Simulation summary

At the ωB97M-V//ωB97X-D3(BJ) level, the gas-phase oxidative addition Ru(C2H5)Cp(CO) + H2 → RuH2(C2H5)Cp(CO) (remark: this method missed its lab check on transition metals' reaction enthalpies; a species has a lower, rearranged form) shows a reaction enthalpy at 298 K of -24.6 kJ/mol, a Gibbs energy of reaction at 100 °C and 1 bar of 18.3 kJ/mol, a Gibbs energy of reaction at 200 °C and 1 bar of 30.5 kJ/mol, a Gibbs energy of reaction at 300 °C and 1 bar of 42.8 kJ/mol and a Gibbs energy of reaction at 400 °C and 1 bar of 55.2 kJ/mol.
According to ωB97M-V//ωB97X-D3(BJ), the ligand-exchange pathway from MoO2F2 + BH3 to MoH(O)2F + BH2F in the gas phase (remark: not checked against measurements) has a reaction enthalpy at 298 K of -28.3 kJ/mol, a Gibbs energy of reaction at 100 °C and 1 bar of -36.2 kJ/mol, a Gibbs energy of reaction at 200 °C and 1 bar of -38.2 kJ/mol, a Gibbs energy of reaction at 300 °C and 1 bar of -40.0 kJ/mol and a Gibbs energy of reaction at 400 °C and 1 bar of -41.8 kJ/mol.
According to ωB97M-V//ωB97X-D3(BJ), the vapor-phase oxidative addition (OA) step RhCl(CO) + SiH4 → RhH(SiH3)Cl(CO) (remark: this method missed its lab check on transition metals' reaction enthalpies) has a reaction enthalpy at 298 K of -156.8 kJ/mol, a Gibbs energy of reaction at 100 °C and 1 bar of -108.0 kJ/mol, a Gibbs energy of reaction at 200 °C and 1 bar of -95.0 kJ/mol, a Gibbs energy of reaction at 300 °C and 1 bar of -82.2 kJ/mol and a Gibbs energy of reaction at 400 °C and 1 bar of -69.6 kJ/mol.
At the PBE0-D3(BJ) level, the gas-phase reaction Zr(NMe2)3(OiPr) → ZrH(NMe2)3 + Me2CO (remark: not checked against measurements) shows a reaction enthalpy at 298 K of 220.1 kJ/mol and a reaction entropy at 298 K and 1 bar of 164 J/(mol K).
At the r²SCAN-D4//ωB97X-D3(BJ) level, SiH3N(CH3)2 + SiF2 → CH3N(CH3)SiH2SiHF2 (insertion, gas phase) shows a reaction enthalpy at 298 K of -138.1 kJ/mol.
At the r²SCAN-D4//ωB97X-D3(BJ) level, the gas-phase reaction CoCp2 + Si(OH)(NH2)3 → Co(OSi(NH2)3)Cp + CpH (second reactant: a molecular model of a silanol on nitride; surface modeled: silicon nitride) (remark: not checked against measurements; the new group bends back onto the metal, which a surface may not allow; a ground state's spin is unsure) shows a reaction enthalpy at 298 K of 90.7 kJ/mol.
At the ωB97M-V//PBE0-D3(BJ) level, the gas-phase reaction Rh(acac)3 → Rh(acac)2 + acac (acac: acetylacetonate) (remark: not checked against measurements) shows a reaction enthalpy at 298 K of 276.8 kJ/mol.
At the PBE0-D3(BJ)//ωB97X-D3(BJ) level, the protolytic elimination of HCl from ZnCl2 + N2H4 to form Zn(NH2NH)Cl in the gas phase shows a reaction enthalpy at 298 K of 111.9 kJ/mol.